Formula  Space group  Case  Functional  DOS near E$_{F}$ (about ±0.2 eV) [states/eV per atom]  Degree of spin polarisation around E$_{F}$ [%]  Highest spin moment of any atom [μB]
FePt$_{3}$Ga  C2/c  (0 0 1) surface, t$_{film}$ = 4.4 Å  r²SCAN  0.435  -26.87  3.576